Y2Ir2Sn [C2/c] by r2SCAN+rVV10 => modulus of rigidity (G) 42 GPa, Young's modulus (Y) 113 GPa
rhombohedral GaZn3Nd4 [R-3m] by r2SCAN meta-GGA => modulus of rigidity (G) 27 GPa, Young's modulus (Y) 70 GPa
HfZrCu2Ga2 [Pmc21] by r2SCAN meta-GGA => modulus of rigidity (G) 72 GPa, Young's modulus (Y) 185 GPa
orthorhombic HgAgTeCl [Pbam] by r2SCAN+rVV10 => modulus of rigidity (G) 5 GPa, Young's modulus (Y) 13 GPa
triclinic CrAsS3 [P-1] by r2SCAN+rVV10 => modulus of rigidity (G) 21 GPa, Young's modulus (Y) 54 GPa
inverse perovskite InLa3O by r2SCAN+rVV10 => modulus of rigidity (G) 41 GPa, Young's modulus (Y) 105 GPa
Y6Ir5 [Immm] by r2SCAN+rVV10 => modulus of rigidity (G) 49 GPa, Young's modulus (Y) 128 GPa
tetragonal Al2CuAgSe4 [I-4] by r2SCAN meta-GGA => modulus of rigidity (G) 24 GPa, Young's modulus (Y) 64 GPa
hexagonal Pd5Ba [P6/mmm] by r2SCAN meta-GGA => modulus of rigidity (G) 42 GPa, Young's modulus (Y) 112 GPa
orthorhombic CoMo5Ta6 [Immm] by r2SCAN meta-GGA => modulus of rigidity (G) 99 GPa, Young's modulus (Y) 260 GPa
BiMnO3 [Pnma] by r2SCAN+rVV10 => modulus of rigidity (G) 57 GPa, Young's modulus (Y) 154 GPa
pyrochlore Ti2Lu2O7 by r2SCAN meta-GGA => modulus of rigidity (G) 112 GPa, Young's modulus (Y) 284 GPa
Li5Ba3Cu2 [P4/mbm] by r2SCAN meta-GGA => modulus of rigidity (G) 9 GPa, Young's modulus (Y) 23 GPa
monoclinic ZnNi2O5 [C2/m] by r2SCAN meta-GGA => modulus of rigidity (G) 31 GPa, Young's modulus (Y) 84 GPa
orthorhombic CdCaSe2 [Pmn2_1] by r2SCAN+rVV10 => modulus of rigidity (G) 7 GPa, Young's modulus (Y) 20 GPa
Fe5Ni [Cmmm] by r2SCAN meta-GGA => modulus of rigidity (G) 78 GPa, Young's modulus (Y) 205 GPa
orthorhombic Tm2EuO4 [Pnma] by r2SCAN meta-GGA => modulus of rigidity (G) 75 GPa, Young's modulus (Y) 190 GPa
Hg3BeSe4 [P-43m] by r2SCAN meta-GGA => modulus of rigidity (G) 20 GPa, Young's modulus (Y) 53 GPa
monoclinic V3Si2O8 [Pc] by r2SCAN+U => modulus of rigidity (G) 99 GPa, Young's modulus (Y) 252 GPa
cubic Ni3Li2F8 [P4_332] by r2SCAN+U => modulus of rigidity (G) 24 GPa, Young's modulus (Y) 62 GPa
orthorhombic In2IrLa [Cmcm] by DFT (PBEsol) => modulus of rigidity (G) 30 GPa, Young's modulus (Y) 81 GPa
MoO(PO4) [Cc] by r2SCAN+U => modulus of rigidity (G) 45 GPa, Young's modulus (Y) 111 GPa
brannerite-type V2ZnO6 by r2SCAN+U => modulus of rigidity (G) 38 GPa, Young's modulus (Y) 94 GPa
triclinic V4O5F7 [P1] by r2SCAN+U => modulus of rigidity (G) 49 GPa, Young's modulus (Y) 100 GPa